Calculated properties

Ba4In2O (#11), boron incorporated on the oxygen sublattice (B_O), 1 of 4 replaced by optPBE-vdW => near-Fermi-level density of states (DOS, window half-width ≈ 0.4 eV) 0.824 states/eV per atom
Sr2CuO2ClI (#107) by r2SCAN meta-GGA => near-Fermi-level density of states (DOS, window half-width ≈ 0.4 eV) 0.131 states/eV per atom